formula, system, theory, remark, dissolution energy with respect to a free Ir atom [eV]
Ir_i in amorphous La₂Si₂O₇, "net charge -1, Fermi energy at midgap, cell average over ground-state sites", HSE06 on r2SCAN geometries, not checked against measurements; a learned potential made the glass, -2.34